Computed values

crystal	space group	system	method	remark	result
MoSTe	Pnma	Br atom occupying a S lattice site, 1 of 8 replaced	r2SCAN+rVV10	-	substitutional energy 1.5 eV
Mg2Sc3Ag3	C2/m	-	r2SCAN	doubtful: the average over energy may be far from the value at the Fermi level itself, and can even change the other way	N(E) within ~0.4 eV of E_F 0.758 states/eV per atom
Li2PdI6	P-31m	2D sheet, 2 monolayers	r2SCAN+D3(BJ)	-	electron affinity 5.5 eV
hexagonal HgO	-	Ta atom occupying a Hg lattice site, 16.7% Ta-doped	r2SCAN+rVV10	-	average distance from the dopant site to its 2 nearest neighbors 2.061 Å; change in cell volume per atom -4.965 %